DFT results

Ti3PdAl4(110) surface in P4/mmm
functional: r²SCAN
surface energy: 1.76 J/m^2

Mg3P2 in Ia-3
functional: r2SCAN+rVV10
incompressibility: 63 GPa

Na5Ca3Sb2O10 in P1
functional: r2SCAN+U
electronic dielectric constant: 3.46
wavenumber of the lowest optical phonon at the Γ point: 88 1/cm
max. Gamma-point phonon frequency (incl. LO/TO splitting): 626 1/cm
lowest polar transverse optical phonon frequency ωTO: 88 1/cm
static birefringence: 1.019

rock-salt scandium monosulfide
functional: r2SCAN, with independent particles
Im(ñ) of the film at 365 nm: 0.22
n_film(365 nm): 1.75

Li4Ba3Bi4 in Immm, (110) surface
functional: r²SCAN
surface energy: 0.52 J/m^2

PtAsP in P2_13
functional: r2SCAN+rVV10
G: 117 GPa
modulus of elasticity: 287 GPa

lithium borocarbide in P6_3/mmc
functional: r²SCAN
magnetic moment: 0.00 μB/atom

LiLa2FeO6 in R-3
functional: r²SCAN
formation enthalpy: -2.79 eV atom⁻¹

Li2SrZn2Ge2 in R-3m
functional: r²SCAN
maximum phonon frequency ω_max at the Gamma point (no NAC): 350 1/cm
frequency of the lowest-lying optical mode: 69 1/cm
frequency of Sr vibrating in phase with its periodic images: 99.4 1/cm

sulvanite Cu3NbTe4(111) surface
functional: r²SCAN
remark: may be polar
surface energy: 0.57 J/m^2

Sr3Pd2Sn7 in Cmmm
functional: r²SCAN
crystallographic density Dx: 6.68 g/cm³
energy relative to the most stable decomposition products: 34 meV atom⁻¹
E_coh: 3.64 eV atom⁻¹
total density of states (TDOS) at EF: 0.45 per eV per atom

PbZrO4 in P2/c
functional: HSE06
computed smallest direct band-gap energy Eg,dir: 3.52 eV